Calculated properties

At the ωB97X-D3(BJ) level, gaseous CH2ClI⁻ (doublet, in loosely held pieces, anion of: chloroiodomethane) shows a Hirshfeld spin population ρ_spin(Cl) of 0.17 and a Hirshfeld spin population ρ_spin(I) of 0.00.